Computed values

We ran PBEsol on the RhOs2NiTa2 (013) surface (Pmma) (no spin) and found that its work function Φ is 4.91 eV.
When Al3S4Cl (C2) is calculated with r2SCAN, the formation enthalpy is -1.28 eV/atom.